First-principles data

With PET-OMat-S (machine-learned potential), we obtain for the (11-20) surface of ZnSiP2 (P3m1) (9.5 Å film) a surface energy σ of 0.48 J/m^2.
Calculations on a neutral In_{Ga} center (site 2 of 2) in In₂Ga₂AlAs₅ (indium gallium aluminum arsenide) (Cm) (30-site supercell, all Δμ = 0 relative to the elemental phases) with PBE+D3(BJ) (remark: doubtful: it includes the strain energy of another functional's geometry) yield a formation enthalpy of 0.12 eV.
Calculations on the (101̄0) surface of Zr₂TaC₃ (zirconium tantalum carbide) (P3̄m1) (11.2 Å thick film) with GGA-PBEsol yield an electron work function of 3.59 eV.
With r²SCAN, we obtain for a two-dimensional crystal of Si₂Ge₂H a valence band maximum below the vacuum level of 4.53 eV.